DFT results

compound, symmetry, system, functional, CBM depth below vacuum [eV]
rhombohedral CrCl₃, -, "nanosheet, 2 layers", rev-vdW-DF2, 5.04
rhombohedral Hg4 S5 Zn1, R3m, "(112̄0) surface plane, 4.2 Å film", HSE06+D4, 4.03